DFT results

amorphous SiO$_2$ with a surface OH density of 4.1 nm⁻², etch step (*O)2SiF2 + HCl(g) + NH3(g) → (*O)SiClF2 + *OH + NH3(g) (HCl breaking the Si-O back bond, with NH3 as the proton's relay; once the site has reacted with 1 HF), fourfold-coordinated Si, initially 1.57/1.58 Å from its F neighbors and 1.60/1.61 Å from its O neighbors, 1.61 Å bond dissociates, 1.45 nm² simulation cell by RPBE//r2SCAN+rVV10 (remark: r2SCAN+rVV10 missed its lab check on barriers; a higher saddle may lie on the way; a proton is already shared or passed in the adsorbed state; one patch of a glass that a learned potential made; one site of one small amorphous model; the saddle covers only a later part of the step; the surface is metastable, as it has a lower form) => E(TS) − E(adsorbed reactants) 1.08 eV, overall barrier height (greatest energy of any state above any preceding one, desorption steps included) 1.17 eV
hydrogen-passivated germanium (001) surface with 2×1 periodicity, reaction Si2H6(g) + H* → Si2H5* + H2(g) (exchange with a surface group; the molecule's Si atom gives one of its own H atoms to the leaving group, and takes the surface's) at a surface Ge atom, 2.56 nm² slab cell by ωB97M-V//r2SCAN+rVV10 (remark: not checked against measurements) => surface reaction barrier from the adsorbed reactant, E$_{act}$ 2.34 eV, ΔE$_{TS}$ with reactants at infinite separation as reference 1.84 eV, E$_b$,rev referenced to the adsorbed products 2.36 eV, overall kinetic barrier for reaction and desorption (largest cumulative climb between any state and a later one) 2.34 eV
fluorinated β-Ga$_2$O$_3$(010), θ(F) = 11.6 nm⁻², ligand transfer F* + Si(CH3)3(NMe2) → NMe2* + SiF(CH3)3, which hands NMe2 to a top Ga atom (originally bonded to 3 F and 2 O), lateral cell area of 1.37 nm² by HSE06-D3(BJ)//r2SCAN+rVV10 (remark: r2SCAN+rVV10 missed its lab check on barriers; the surface is metastable, as it has a lower form) => forward activation barrier starting from the adsorbed reactant 0.97 eV, saddle-point energy relative to the separated reactants -0.73 eV, reverse barrier height referenced to the adsorbed products 0.49 eV
β-Si3N4(0001) with 6.0 NH2 and 6.0 NH per nm², reaction N-SiH2(NHtBu)* + N → N-SiH(NHtBu)* + NH (hydrogen abstraction by a radical; following N-H* + SiH2(NHtBu)2 → N-SiH2(NHtBu)* + tBuNH2; the grafted Si is bonded to one NH of the surface), 1.50 nm² cell by rev-vdW-DF2//r2SCAN+rVV10 (remark: not checked against measurements) => E(TS) − E(adsorbed reactants) 0.34 eV, saddle-point energy relative to the reactant asymptote 0.13 eV, reverse activation barrier E$_a$,r with respect to the adsorbed products 0.17 eV, overall kinetic barrier (largest E$_{later}$ − E$_{earlier}$ over all pairs of states, counting desorption) 0.44 eV
Si(100)-(2×1), with one F on each dimer atom, etch step (*Si)2(*SiF)SiF → the surface without it + SiF2(g) (SiF2 leaving, with its neighbour's F; biaxially strained by +2%), 1.23 nm² cell by rev-vdW-DF2//r2SCAN+rVV10 (remark: r2SCAN+rVV10 missed its lab check on barriers; for the first to leave a perfect terrace) => reaction barrier 4.27 eV, E$_a$,rev (from an intermediate) 0.45 eV, overall barrier height (greatest energy of any state above any preceding one, desorption steps included) 4.62 eV
otherwise clean Si$_{0.5}$Ge$_{0.5}$(001)-(2×1) coherently strained to Si (−2.0% strain), reaction PHC(CH3)3* → PC(CH3)3* + H* (decomposition of an adsorbed fragment; the group's H moves to a surface Ge atom that is three or more bonds from its site, and its P atom bonds to a surface Si atom that is two bonds from its site) at the two atoms of one dimer (Si-PHC(CH3)3 and Si-H), 2.36 nm² slab cell by rev-vdW-DF2//r2SCAN+rVV10 (remark: r2SCAN+rVV10 missed its lab check on barriers; may be too high, as neighbouring dimers tilt alike at a saddle; one random arrangement of the alloy) => activation energy E$_a$ 0.95 eV, E$_a$,rev 1.03 eV
clean Au(111), etch step HCl(g) → Cl (on 3 Au) + H (on 1 Au) (HCl breaking its H-Cl bond), lateral cell area of 1.16 nm² by r2SCAN+rVV10 (remark: not checked against measurements) => forward activation barrier starting from the adsorbed reactant 0.56 eV, saddle-point energy relative to the separated reactants 0.30 eV, reverse reaction barrier 0.39 eV, highest overall barrier between any state and a later state on the energy profile 0.56 eV
fluorinated α-Al2O3(0001), with 10.2 F per nm², ligand transfer F* + SiCl(CH3)3 → Cl* + SiF(CH3)3, which hands Cl to a top Al atom (originally bonded to 2 O and 2 F), 1.37 nm² cell by r2SCAN+rVV10 (remark: this method missed its lab check on barriers; the starting site has a lower form) => forward activation barrier starting from the adsorbed reactant 0.49 eV, saddle-point energy relative to the separated reactants -0.36 eV, reverse barrier height referenced to the adsorbed products 0.73 eV